Computed values

InGaZnO₄ (amorphous), In atom (bonded to 5 O; to 4 O without the defect; 3.04 Å from the defect) at an O vacancy (charge +2; the missing O was bonded to 2 In and 1 Ga; nearest metals In at 2.3 Å, Ga at 2.9 Å, In at 3.0 Å, Ga at 3.7 Å and Ga at 3.8 Å) | r2SCAN meta-GGA (remark: not checked against measurements; a learned potential made the glass; without the cell's charged background, about 0.2 eV higher per unit of positive charge; with the core hole its sign may differ) | initial-state In 1s binding-energy shift (relative to its element's mean in the defect-free film): -0.03 eV | initial-state In 1s binding-energy shift (relative to the same atom without the defect): 0.12 eV
complex of one oxygen vacancy and 2 hydrogen atoms near the a-HfO₂/a-In₂O₃ interface, distance from interface 1 into the amorphous HfO₂: 0.0 Å | HSE06 hybrid DFT (remark: one site in one model; a lower structure may be missing; the passivant doesn't stay bonded at the defect; a nearby site is lower; a lower state of another sort isn't counted; its depth differs with its charge; not checked against measurements) | passivation reaction energy (negative if exothermic) exchanging atoms with H2 molecules (Fermi level at mid-gap of amorphous In2O3): -3.73 eV
hexagonal Ti₅Si₃ (P6₃/mcm, no. 193), Ti_Si defect | PBEsol + defect scattering theory (remark: not checked against measurements; only the initial slope, as a whole at.% may add far less) | residual resistivity in the dilute limit (averaged over directions): 86.5 μΩ cm per at.%
the aqueous oxidation of the Si-Si bond of Si(BH3⁻)(SiH3)(OH)-SiH3 (a cluster model of silicon with boron) by peracetic acid, 3 further explicit waters, etchant at 1 mol/L, one-step oxidation | ωB97M-V/C-PCM//B3LYP-D4 (remark: this method missed its lab check) | Gibbs energy of the reactant complex relative to the separated reactants (25 °C): 17.2 kJ/mol | Gibbs energy of the transition state relative to the separated reactants (2 Si-O bonds form, Si-Si breaks, O-O breaks and 5 H transfers, 25 °C): 108.3 kJ/mol | Gibbs energy of the product complex relative to the separated reactants (25 °C): -508.7 kJ/mol
amorphous Si₃N₄ surface with 4.3 NH₂ nm⁻² and 4.3 NH nm⁻², reaction N-H* + HfCl4 → N-HfCl3* + HCl at a full inhibitor layer of 1,2,4-triazole (bound by triazole + NH2* → C2H2N3* + NH3; 3.4 per nm²), less one molecule per cell,, cell footprint 1.16 nm², gas pressure set to 10 Pa | transition-state theory on HSE06-D3(BJ)//r2SCAN+rVV10 (remark: not checked against measurements; an unconfirmed saddle; its edge-sharing tetrahedra may be unusually reactive; one patch of a glass that a learned potential made; the slab has a lower form; with estimated vibrations) | log10 of the net rate per site in s⁻¹, ignoring competing reactions (150 °C): -13.8 | log10 of the net rate per site in s⁻¹, ignoring competing reactions (250 °C): -8.7 | log10 of the net rate per site in s⁻¹, ignoring competing reactions (350 °C): -5.3
gas-phase dissociative electron attachment e⁻ + MoCpMe(CO)3 → MoMe(CO)3 + Cp⁻ | ωB97M-V//ωB97X-D3(BJ) (remark: not checked against measurements) | thermochemical threshold energy at 0 K: 2.44 eV
Si(100)-(2×1), with one H on each dimer atom, etch step (*Ge)2(*SiH)SiH + H(g) → (*Ge)(*SiH)SiH2 + *Ge• (H• breaking the Si-Ge back bond, from the Si side; Ge in place of two of the site's Si neighbours), 1.18 nm² cell | HSE06-D3(BJ)//r2SCAN+rVV10 (remark: not checked against measurements) | reaction energy (from the separated reactants to the product): -1.07 eV
gas-phase ion-pair formation e⁻ + SnCl2(PMe3) → SnCl(PMe3)⁺ + Cl⁻ + e⁻ | PBE0-D3(BJ)//ωB97X-D3(BJ) (remark: not checked against measurements) | thermochemical threshold energy at 0 K: 6.37 eV
bare Ru(0001), reaction Ti(NMe2)4 → C8H23N4Ti* + H* (by C-H scission; Ti(NMe2)4 = tetrakis(dimethylamido)titanium) at a full inhibitor layer of acetic acid (bound by AcOH → C2H3O2* + ½ H2; 7.6 per nm²), 1.57 nm² cell, gas at 10 Pa | transition-state theory on rev-vdW-DF2//r2SCAN+rVV10 (remark: not checked against measurements; from a constrained structure, not a true saddle; the final products' energy is unknown; the inhibitors move aside, over an unknown barrier; with estimated vibrations) | log10 of the net rate per site in s⁻¹, ignoring competing reactions (150 °C): -51.0 | log10 of the net rate per site in s⁻¹, ignoring competing reactions (250 °C): -42.6 | log10 of the net rate per site in s⁻¹, ignoring competing reactions (350 °C): -36.8
brookite cell of 8 TiO₂ units with tin on 2 of its titanium sites, one quasi-random cell, stress-free, space group Pc | r2SCAN+rVV10 (remark: not checked against measurements; the brookite cell's phonons weren't tested) | mean bond length of Sn: 2.044 Å | effective coordination number of Sn: 6 | mean bond length of Ti: 1.946 Å | effective coordination number of Ti: 5.7
hydroxylated monoclinic HfO2(-111), with 2.3 terminal OH and 2.3 bridging OH per nm², N atom (in C8H20HfN2; bonded to 2 C and Hf, and to Hf of the surface) of the adsorbed product of the step O-H* + O-Hf(NEt2)3* → (O)2Hf(NEt2)2* + HNEt2 (earlier: Hf(NEt2)4 binds at O-H and loses NEt2 as HNEt2), coverage 0.76 per nm² | r2SCAN+rVV10 (remark: the product may have lower forms) | shortest bond length N-C: 1.47 Å | longest bond length N-C: 1.49 Å | bond length N-Hf: 2.26 Å | bond length N-Hf (to the surface): 2.33 Å | height above the adsorbate-free surface's top heavy atom: 0.7 Å
the reaction CH2CHCCH* → CHCHCCH* + H* on Si-terminated hexagonal MoSi2(10-11) | r2SCAN+rVV10//rev-vdW-DF2 (remark: the same calculation in rev-vdW-DF2 missed its lab check; a much lower path may exist) | activation barrier from the adsorbed reactant: 1.16 eV | energy of the transition state relative to the gas-phase reactant: -2.81 eV
tBuNH2 adsorbed on bare CoSi2(111), ending in a Si-Co-Si trilayer, molecularly adsorbed at 0.91 per nm² | rev-vdW-DF2 | shortest bond from adsorbate N to surface Si: 2.00 Å
the reaction Al(N(CH3)2)2Cl* → Al(N(CH3)2)2* + Cl* on Al-terminated Al3Ti(110) | harmonic transition-state theory on optB88-vdW//rev-vdW-DF2 (remark: the same calculation in rev-vdW-DF2 missed its lab check on barriers) | log10 of the forward rate constant in s⁻¹ (200 °C): 8.5 | log10 of the forward rate constant in s⁻¹ (300 °C): 9.3 | log10 of the forward rate constant in s⁻¹ (400 °C): 9.8 | log10 of the backward rate constant in s⁻¹ (300 °C, per site at unit coverages): 11.4 | log10 of the reaction probability per collision from the gas (300 °C): 0.0
Ta(2 ML)/W(110) (pseudomorphic) | RPBE (remark: the added element's arrangement is assumed) | work function: 4.8 eV
5-layer MoS₂ with AbA BaB AcA CbC BcB stacking, sites labeled bottom to top, uppercase for anions and lowercase for cations | r2SCAN+rVV10 | lattice constant (fixed at the lone layer's): 3.171 Å
the gas-phase dissociative electron attachment e⁻ + SnMe(NMe2)3 → Sn(NMe2)3⁻ + CH3 | ωB97M-V//ωB97X-D3(BJ) (remark: not checked against measurements) | thermochemical threshold energy at 0 K: 0.42 eV
the gas-phase reaction Ru(chd)(CO)2 + C6H5OH → RuH(OC6H5)(chd)(CO)2, second reactant: a molecular model of a phenolic hydroxyl; surface modeled: an oxidised carbon mask, or a resist; chd: 1,3-cyclohexadiene | ωB97M-V//ωB97X-D3(BJ) (remark: not checked against measurements) | activation enthalpy at 298 K (from separated reactants, singlet path): 70.9 kJ/mol
the reaction AlHCl2* → AlHCl* + Cl* on Al/Sc-terminated Al3Sc(111) | rev-vdW-DF2 (remark: this method puts whole depositions too far uphill) | reaction energy (each species adsorbed separately): -0.30 eV
α-quartz SiO2(0001) with 9.7 geminal silanols per nm², after replacing 9.7 OH per nm² by Cl, 1.44 nm² cell | r2SCAN+rVV10 (remark: a rebuilt layer, which a real surface needn't reach; from a provisional projection) | mean Cl-Si ICOHP (added Cl bonded to 1 Si): -8.17 eV | mean Cl-Si bond order ICOBI (added Cl bonded to 1 Si): 0.92
hydrogen-doped P6₃mc ZnO with 2.08% substitution on the oxygen sublattice (8.8×10²⁰ dopant atoms/cm³), periodic impurity array (q = 0), undoped r2SCAN latt. params., site sym. 3m, w/o SOC | LAK on r2SCAN geometries (remark: the same calculation in HSE06 missed its lab check; another form is close in energy, and other methods may prefer it) | calculated change in the band gap (undoped host with as many electrons in jellium): -0.006 eV | rise of the absorption edge (undoped host with as many electrons in jellium): 1.136 eV | optical effective mass (undoped host with as many electrons in jellium): 0.438 m_e | unscreened plasma energy (undoped host with as many electrons in jellium): 1.67 eV
polar orthorhombic (Pca21) HfO2 with Sc on 18.8% of the cation sites and compensating vacancies on 4.69% of the O sites, stress-free, one quasi-random Hf26Sc6O61 cell, lowest unconstrained path found for polarization reversal in 32 formula units | DFT (PBEsol) (remark: not checked against measurements; the polar phase is strongly distorted; a more distorted form of the stress-free polar phase is lower) | switching barrier: 46.3 meV per formula unit
free-standing (011) slab of monoclinic (P21/c) Hf₀.₅Zr₀.₅O₂ with 8 cation layers, alternating planes of hafnium and zirconium, uptake of 4 H₂O per 38 Å² cell on each face | one-shot HSE06 on r2SCAN+rVV10 orbitals and geometries (remark: not checked against measurements; some molecules are loosely bound and turn easily; sensitive to the arrangement of H; the k-mesh can miss a band edge) | electron affinity (from the bulk band edge, face with the higher vacuum level): 0.60 eV | electron affinity (from the bulk band edge, face with the lower vacuum level): 0.54 eV
amorphous indium gallium zinc oxide with an atomic ratio of In:Ga:Zn = 1:2:1, In atom (bonded to 7 O; to 6 O without the defect; 2.63 Å from the defect) at interstitial H (charge -1; as a hydroxyl; nearest metals Ga at 2.5 Å, Ga at 2.6 Å, Ga at 2.6 Å, Ga at 2.6 Å and In at 2.6 Å) | r2SCAN meta-GGA (remark: not checked against measurements; a learned potential made the glass; metals trap two of the electrons, and in HSE06 such forms are almost never as stable as charge +1; without the cell's charged background, about 0.2 eV higher per unit of positive charge; with the core hole its sign may differ) | initial-state In 1s binding-energy shift (relative to its element's mean in the defect-free film): 0.06 eV | initial-state In 1s binding-energy shift (relative to the same atom without the defect): -0.06 eV
Zn + Re system (two neutral atoms in free space), zero of energy at infinitely separated atoms, lowest electronic state obtained | scalar-relativistic MP2 (remark: not checked against measurements; lacks spin-orbit coupling, which matters here; less sure, as one determinant describes the pair poorly) | interaction energy (1.4 Å apart): 28.86 eV | interaction energy (1.5 Å apart): 19.65 eV
the gas-phase ion-pair formation e⁻ + ZnEt(OMe) → ZnEt⁺ + OCH3⁻ + e⁻ | ωB97M-V//ωB97X-D3(BJ) (remark: not checked against measurements) | thermochemical threshold energy at 0 K: 9.12 eV
Sc-doped wurtzite AlN with Sc on 50% of cation sites, filling adjacent (0001) planes one after another, relaxed lattice, Al₂₄Sc₂₄N₄₈ simulation cell | r2SCAN+rVV10 | static permittivity perpendicular to c (at fixed strain): 10.45 | static permittivity along c (at fixed strain): 11.73
interstitial O in amorphous In-Ga-Zn oxide (In:Ga:Zn = 1:1:2), at a site where it rests at charge 0 as a peroxide ion, with O bonded to Ga at 1.90 Å, In at 2.47 Å, and O bonded to Ga at 1.89 Å, Zn at 2.03 Å, Fermi level at the conduction band minimum, against ½O2 | HSE06 hybrid DFT (remark: a learned potential made the glass; not checked against measurements, and a related check on crystals missed; one site in one model) | formation energy (charge 0): 0.96 eV
CO adsorbed on Si0.5Ge0.5(100)-(2×1), with one H on each dimer atom, coverage 0.82 per nm², reacted: its C on 1 Ge and 1 Si, inserted into a surface bond, and in the surface 1 Ge-Si bond opened | HSE06-D3//r2SCAN+rVV10 (remark: not checked against measurements; one random arrangement of the alloy; other products may be lower) | reactive adsorption energy from the gas (negative if exothermic): -0.16 eV
Cl + Cu system (two neutral atoms in free space), most stable electronic state found, plus sign indicates excess positive charge on the Cu side | scalar-relativistic r2SCAN | dipole moment (0.5 Å apart): -1.28 D | dipole moment (0.6 Å apart): -1.74 D | dipole moment (0.7 Å apart): -1.07 D | dipole moment (0.8 Å apart): 0.01 D | dipole moment (0.9 Å apart): 0.93 D | dipole moment (1 Å apart): 1.63 D
the gas-phase reaction InMe2(NEtMe) → InMe2 + NEtMe | PBE0-D3(BJ) | In-N distance to the leaving ligand in the reactant: 2.036 Å | total Wiberg-Mayer bond order to the leaving ligand: 0.92 | relaxed force constant of the bond that breaks: 271 N/m | Bader charge on the leaving ligand in the reactant: -0.56 e | electronic dissociation energy to unrelaxed fragments: 275 kJ/mol
pristine aluminum (111) substrate, Mo atom (bonded to 2 O and 2 Cl, and to 2 Al of the surface) of intact adsorbed MoO2Cl2, surface coverage 0.91 nm⁻² | r2SCAN ΔSCF on r2SCAN+rVV10 geometries (remark: its lab check passed, but had no case like this; partly dissociated, with a bond stretched by over 18%; its calibration, in a metal, may not carry over; at best metastable, as a reacted form is lower; less sure for a transition metal in a compound) | core-level Mo 3d5/2 binding energy (from the Fermi level, calibrated to one measured line): 228.56 eV